Computed values

The etch step (*O)2SiF2 + HF(g) + NH3(g) → (*O)SiF3 + *OH + NH3(g) (HF breaking the Si-O back bond, with NH3 as the proton's relay; once the site has reacted with 1 HF) on α-cristobalite SiO$_{2}$ (101) slab, NH$_{2}$ coverage 4.9 nm⁻² (1.63 nm² surface cell) was studied in r2SCAN+rVV10 (remark: this method missed its lab check on barriers; the products lie above the transition state; the saddle covers only part of the step; the surface is metastable, as it has a lower form), where its activation barrier (from the adsorbed state) equals 0.44 eV and its transition-state energy (relative to the separated reactants) equals -0.86 eV.